First-principles data

compound & symmetry & functional & bulk elastic modulus [GPa] \\
\hline
HfZrGa & Fmmm & DFT (r2SCAN) & 119 \\